With HSE06 ΔSCF on r2SCAN geometries, we obtain for an In atom (with a share of the trapped electrons; neighbours O at 2.12, 2.19, 2.27, 2.34 and 2.37 Å; nearest metal Ga at 2.76 Å; 2.04 Å from the defect) at an O vacancy (charge 0; the missing O was bonded to 2 In and 1 Ga; nearest metals Ga at 1.1 Å, In at 2.0 Å, In at 3.0 Å, Zn at 3.2 Å and In at 3.6 Å) in a-InGaZnO4 cooled at a rate of 270 × 10¹² K/s (remark: not checked against measurements; a learned potential made the glass; includes a lasting rearrangement of the glass) a XPS chemical shift ΔEb of the In 3d level relative to its mean in the defect-free film of -0.29 eV.

Calculations on an In atom (neighbours O at 2.08, 2.09, 2.09, 2.16 and 2.23 Å; nearest metal In at 3.14 Å) in a-InGaZnO (In:Ga:Zn = 10:1:1) (defect-free, quenched sample 4) with LAK ΔSCF on r2SCAN geometries (remark: not checked against measurements; a learned potential made the glass) yield a XPS chemical shift ΔEb of the In 3d level relative to its mean in the defect-free film of -0.12 eV.